{"compound": "VCrB₂", "space_group": "Amm2, orthorhombic", "system": "substitutional tungsten on the vanadium site (W_V), 1 in 7", "method": "DFT-HSE06", "ΔE_sub [eV]": 1.37}
{"compound": "Cu₄NiSi₂S₇", "space_group": "P1, triclinic", "system": "substitutional germanium on the silicon site (Ge_Si), 1 in 4", "method": "DFT-PBEsol", "ΔE_sub [eV]": 0.78}
{"compound": "AgCuInGaSe4", "space_group": "I-4", "system": "Hg substituting for In, 1 in 4", "method": "DFT-HSE06", "remark": "doubtful: it includes the strain energy of another functional's geometry", "ΔE_sub [eV]": 1.81}
{"compound": "Cr3N2", "space_group": "C2/m", "system": "P substituting for N (site 2 of 3), 1 in 18", "method": "DFT-r2SCAN", "remark": "doubtful: the cells may be in different spin or electronic states, so their differences needn't come from the stated change", "ΔE_sub [eV]": -4.53}